Calculated properties

Calculations on the reaction SiH2SiH2* → 2 SiH2* on Si-terminated C54-TiSi2(111) with rev-vdW-DF2 (remark: the saddle has no imaginary mode on a rigid slab) yield a length of the breaking Si-Si bond at the TS of 2.68 Å, a Bader charge on the adsorbate in the transition state (net) of -0.45 e and a ΔE_ZPE‡ for the forward reaction of -0.05 eV.
With rev-vdW-DF2, we obtain for the reaction SiH2SiH2* → 2 SiH2* on Co/Si-terminated CoSi(100) precovered with 12.8 Si per nm² (surface cell area 1.17 nm²) a length of the breaking Si-Si bond at the TS of 3.07 Å, a rigid-slab imaginary frequency at the first-order saddle point, given as a positive number of 155 cm-1, a Bader charge on the adsorbate in the transition state (net) of -0.08 e and a ΔE_ZPE‡ for the forward reaction of -0.06 eV.
Calculations on Si2H6* dissociation to 2 SiH3* on the Si termination of NbSi2(10-12) with rev-vdW-DF2 (remark: it probably has a faster way to split; the saddle is mainly another motion than the bond's breaking) yield a length of the breaking Si-Si bond at the TS of 2.45 Å, a rigid-slab imaginary frequency at the first-order saddle point, given as a positive number of 88 cm-1, a Bader charge on the adsorbate in the transition state (net) of -0.52 e and a ΔE_ZPE‡ for the forward reaction of -0.03 eV.